DFT results

When enargite Cu3AsS4 is calculated with r2SCAN with spin–orbit coupling (remark: The undoped crystal's own electrons and holes change the coefficient by 10 μV/K or more up to 10¹⁸ per cm³ at 300 K, up to 10²⁰ at 600 K and up to 10²⁰ at 900 K, and the second set's often at heavier doping and lower temperature too. Those values, of which some even have their sign reversed, hang on the gap, and on giving electrons and holes the same relaxation time. r2SCAN usually makes a gap too narrow. HSE06 gives these bands a gap of 0.94 eV), the Seebeck coefficient S (undoped, DOS scattering, 300 K) is -243 uV/K, the Seebeck coefficient S (undoped, DOS scattering, 600 K) is -135 uV/K and the Seebeck coefficient S (undoped, DOS scattering, 900 K) is -90 uV/K.